## OH-terminated amorphous HfO2 (6.7 OH nm⁻²), tetraisopropoxohafnium adsorbed on a full inhibitor layer of bis(dimethylamino)dimethylsilane (bound by SiMe2(NMe2)2 + H* → SiC4H12N* + C2H7N; 1.7 per nm²), less one molecule per cell,, in-plane cell area 1.19 nm²
optB88-vdW//r2SCAN+rVV10 results
remark: not checked against measurements; crowded by its periodic images; includes a rearrangement of the surface; one patch of a glass that a learned potential made
adsorption energy for molecular (undissociated) adsorption, negative if favourable: -2.12 eV